Calculated properties

* VNiC (P-62m): DFT (PBEsol) magnetic moment per atom 0.05 Bohr magnetons per atom